Calculated properties

LAK on r²SCAN geometries run on amorphous InGaZnO₄ with a low mass density of 4.75 g cm⁻³, O atom (bonded to 1 In, 1 Ga and 2 Zn at 1.90 to 2.17 Å), defect-free, quenched sample 1 (remark: such values missed their lab check; a learned potential made the glass) finished: oxygen-17 quadrupolar coupling C_Q = 1.99 MHz